DFT results

| Crystal | System | Theory | Remark | Result |
|---|---|---|---|---|
| gaseous Zn(OEt)2 | name: diethoxozinc | binary-encounter-Bethe (BEB) theory on Hartree-Fock orbitals with an ωB97M-V threshold | not checked against measurements | peak total electron-impact ionization cross section 15.8 Å²; electron energy at the peak of the ionization cross section 87 eV |
| gaseous Mg(thd)2 | name: bis(2,2,6,6-tetramethyl-3,5-heptanedionato)magnesium | binary-encounter-Bethe (BEB) theory on Hartree-Fock orbitals with an ωB97M-V threshold | not checked against measurements | peak total electron-impact ionization cross section 59.4 Å²; electron energy at the peak of the ionization cross section 79 eV |
| gaseous NbBr2 | name: niobium dibromide | binary-encounter-Bethe (BEB) theory on Hartree-Fock orbitals with an ωB97M-V threshold | not checked against measurements; Hartree-Fock's electronic state may differ from DFT's | peak total electron-impact ionization cross section 12.7 Å²; electron energy at the peak of the ionization cross section 62 eV |
| gaseous Si(NMe2)2(OH) | name: bis(dimethylamido)(hydroxo)silicon | binary-encounter-Bethe (BEB) theory on Hartree-Fock orbitals with an ωB97M-V threshold | not checked against measurements | peak total electron-impact ionization cross section 20.0 Å²; electron energy at the peak of the ionization cross section 77 eV |
| gaseous GaOF | name: fluorooxogallium | binary-encounter-Bethe (BEB) theory on Hartree-Fock orbitals with an ωB97M-V threshold | not checked against measurements | peak total electron-impact ionization cross section 5.48 Å²; electron energy at the peak of the ionization cross section 98 eV |
| gaseous BH(OEt) | name: ethoxohydridoboron | binary-encounter-Bethe (BEB) theory on Hartree-Fock orbitals with an ωB97M-V threshold | not checked against measurements | peak total electron-impact ionization cross section 8.86 Å²; electron energy at the peak of the ionization cross section 78 eV |
| gaseous [LiF]2 | name: lithium fluoride dimer | binary-encounter-Bethe (BEB) theory on Hartree-Fock orbitals with an ωB97M-V threshold | not checked against measurements; its ionization threshold is unsure | peak total electron-impact ionization cross section 4.93 Å²; electron energy at the peak of the ionization cross section 102 eV |
| gaseous ZnH(vinyl) | name: hydrido(vinyl)zinc | binary-encounter-Bethe (BEB) theory on Hartree-Fock orbitals with an ωB97M-V threshold | not checked against measurements | peak total electron-impact ionization cross section 8.06 Å²; electron energy at the peak of the ionization cross section 75 eV |
| gaseous ScCl3(NH3) | name: amminetrichloroscandium | binary-encounter-Bethe (BEB) theory on Hartree-Fock orbitals with an ωB97M-V threshold | not checked against measurements; Hartree-Fock's electronic state may differ from DFT's | peak total electron-impact ionization cross section 15.2 Å²; electron energy at the peak of the ionization cross section 72 eV |
| gaseous NbF5(C2H4) | name: (ethylene)pentafluoroniobium | binary-encounter-Bethe (BEB) theory on Hartree-Fock orbitals with an ωB97M-V threshold | not checked against measurements; Hartree-Fock's electronic state may differ from DFT's | peak total electron-impact ionization cross section 12.0 Å²; electron energy at the peak of the ionization cross section 110 eV |
| gaseous TiEtCl | name: chloro(ethyl)titanium | binary-encounter-Bethe (BEB) theory on Hartree-Fock orbitals with an ωB97M-V threshold | not checked against measurements; its ionization threshold is unsure; Hartree-Fock's electronic state may differ from DFT's | peak total electron-impact ionization cross section 12.7 Å²; electron energy at the peak of the ionization cross section 72 eV |
| gaseous Zr(iPr)(OMe)3 | name: isopropyltrimethoxozirconium | binary-encounter-Bethe (BEB) theory on Hartree-Fock orbitals with an ωB97M-V threshold | not checked against measurements; Hartree-Fock's electronic state may differ from DFT's | peak total electron-impact ionization cross section 25.3 Å²; electron energy at the peak of the ionization cross section 80 eV |
| gaseous SiMe3(NHtBu) | name: (tert-butylamino)trimethylsilane | binary-encounter-Bethe (BEB) theory on Hartree-Fock orbitals with an ωB97M-V threshold | not checked against measurements | peak total electron-impact ionization cross section 24.6 Å²; electron energy at the peak of the ionization cross section 74 eV |
| gaseous GaF(OH)2 | name: fluorodihydroxogallium | binary-encounter-Bethe (BEB) theory on Hartree-Fock orbitals with an ωB97M-V threshold | not checked against measurements | peak total electron-impact ionization cross section 6.84 Å²; electron energy at the peak of the ionization cross section 107 eV |
| gaseous MnH(CO)3 | name: tricarbonylhydridomanganese | binary-encounter-Bethe (BEB) theory on Hartree-Fock orbitals with an ωB97M-V threshold | not checked against measurements; Hartree-Fock's electronic state may differ from DFT's; a ground state's spin is unsure | peak total electron-impact ionization cross section 11.1 Å²; electron energy at the peak of the ionization cross section 96 eV |
| gaseous RhOF | name: fluorooxorhodium | binary-encounter-Bethe (BEB) theory on Hartree-Fock orbitals with an ωB97M-V threshold | not checked against measurements; Hartree-Fock's electronic state may differ from DFT's | peak total electron-impact ionization cross section 7.05 Å²; electron energy at the peak of the ionization cross section 100 eV |
| gaseous ZrMe(OMe) | name: methoxo(methyl)zirconium | binary-encounter-Bethe (BEB) theory on Hartree-Fock orbitals with an ωB97M-V threshold | not checked against measurements; Hartree-Fock's electronic state may differ from DFT's; a ground state's spin is unsure | peak total electron-impact ionization cross section 12.9 Å²; electron energy at the peak of the ionization cross section 70 eV |
| gaseous ZnCl(NEtMe) | name: chloro(ethylmethylamido)zinc | binary-encounter-Bethe (BEB) theory on Hartree-Fock orbitals with an ωB97M-V threshold | not checked against measurements | peak total electron-impact ionization cross section 15.9 Å²; electron energy at the peak of the ionization cross section 78 eV |
| gaseous Zr(NEtMe)2 | name: bis(ethylmethylamido)zirconium | binary-encounter-Bethe (BEB) theory on Hartree-Fock orbitals with an ωB97M-V threshold | not checked against measurements; Hartree-Fock's electronic state may differ from DFT's; a ground state's spin is unsure; spin-contaminated | peak total electron-impact ionization cross section 26.2 Å²; electron energy at the peak of the ionization cross section 72 eV |
| gaseous SiCl3I | name: trichloroiodosilane | binary-encounter-Bethe (BEB) theory on Hartree-Fock orbitals with an ωB97M-V threshold | not checked against measurements | peak total electron-impact ionization cross section 16.3 Å²; electron energy at the peak of the ionization cross section 66 eV |
| gaseous Ni(NH3) | name: amminenickel | binary-encounter-Bethe (BEB) theory on Hartree-Fock orbitals with an ωB97M-V threshold | not checked against measurements; its ionization threshold is unsure; Hartree-Fock's electronic state may differ from DFT's; a ground state's spin is unsure; spin-contaminated | peak total electron-impact ionization cross section 7.40 Å²; electron energy at the peak of the ionization cross section 70 eV |
| gaseous Ti(OMe)3 | name: trimethoxotitanium | binary-encounter-Bethe (BEB) theory on Hartree-Fock orbitals with an ωB97M-V threshold | not checked against measurements; Hartree-Fock's electronic state may differ from DFT's | peak total electron-impact ionization cross section 16.3 Å²; electron energy at the peak of the ionization cross section 86 eV |
| gaseous TeBr | name: tellurium monobromide | binary-encounter-Bethe (BEB) theory on Hartree-Fock orbitals with an ωB97M-V threshold | not checked against measurements | peak total electron-impact ionization cross section 9.27 Å²; electron energy at the peak of the ionization cross section 55 eV |
| gaseous Mg(SH)2 | name: bis(sulfanyl)magnesium | binary-encounter-Bethe (BEB) theory on Hartree-Fock orbitals with an ωB97M-V threshold | not checked against measurements | peak total electron-impact ionization cross section 11.3 Å²; electron energy at the peak of the ionization cross section 56 eV |
| gaseous Zn(CH2tBu)Cl | name: chloro(neopentyl)zinc | binary-encounter-Bethe (BEB) theory on Hartree-Fock orbitals with an ωB97M-V threshold | not checked against measurements | peak total electron-impact ionization cross section 18.7 Å²; electron energy at the peak of the ionization cross section 76 eV |
| gaseous Ga(AsH3) | name: (arsine)gallium | binary-encounter-Bethe (BEB) theory on Hartree-Fock orbitals with an ωB97M-V threshold | not checked against measurements | peak total electron-impact ionization cross section 9.90 Å²; electron energy at the peak of the ionization cross section 52 eV |
| gaseous ZnEt(OEt) | name: ethoxo(ethyl)zinc | binary-encounter-Bethe (BEB) theory on Hartree-Fock orbitals with an ωB97M-V threshold | not checked against measurements | peak total electron-impact ionization cross section 15.1 Å²; electron energy at the peak of the ionization cross section 81 eV |
| gaseous C5Me5H | name: pentamethylcyclopentadiene | binary-encounter-Bethe (BEB) theory on Hartree-Fock orbitals with an ωB97M-V threshold | - | peak total electron-impact ionization cross section 24.4 Å² |
| gaseous GaHF | name: fluorohydridogallium | binary-encounter-Bethe (BEB) theory on Hartree-Fock orbitals with an ωB97M-V threshold | not checked against measurements | peak total electron-impact ionization cross section 4.30 Å²; electron energy at the peak of the ionization cross section 91 eV |
| gaseous V(NMe2)2 | name: bis(dimethylamido)vanadium | binary-encounter-Bethe (BEB) theory on Hartree-Fock orbitals with an ωB97M-V threshold | not checked against measurements; Hartree-Fock's electronic state may differ from DFT's | peak total electron-impact ionization cross section 19.7 Å²; electron energy at the peak of the ionization cross section 76 eV |
| gaseous AlMe2(NH2) | name: amidodimethylaluminium | binary-encounter-Bethe (BEB) theory on Hartree-Fock orbitals with an ωB97M-V threshold | not checked against measurements | peak total electron-impact ionization cross section 11.9 Å²; electron energy at the peak of the ionization cross section 70 eV |
| gaseous MnCp(OH) | name: (cyclopentadienyl)(hydroxo)manganese | binary-encounter-Bethe (BEB) theory on Hartree-Fock orbitals with an ωB97M-V threshold | not checked against measurements; its ionization threshold is unsure; Hartree-Fock's electronic state may differ from DFT's | peak total electron-impact ionization cross section 15.5 Å²; electron energy at the peak of the ionization cross section 80 eV |